Computed values

We ran r2SCAN+rVV10 on a polar Pca2_1 HfO2(001) slab between the Ti faces of two TiN(111) electrodes shorted together (8 cation planes thick, rock-salt TiN strained to fit the film, abrupt single-domain model, polarization counted from cubic fluorite, with 1 O removed for each outermost cation at its top interface) (remark: not checked against measurements; electrons in the film probably pin an interface's barrier) and found that its difference in average electron barrier height of the two interfaces (polarization up minus down) is -0.66 eV.
We ran PBEsol on r2SCAN+rVV10 geometries on a shorted metal-ferroelectric-metal structure of Pca2_1 ZrO2(001) with W(110) as top and bottom electrodes (8 cation planes thick, bcc W strained to fit the film, abrupt single-domain model, polarization counted from cubic fluorite, with 1/2 O removed and 1/2 F added for each outermost cation at its top interface) (remark: not checked against measurements) and found that its difference in average electron barrier height of the two interfaces (polarization up minus down) is -0.10 eV and its energy per unit area for upward polarization relative to downward is -0.08 J/m^2.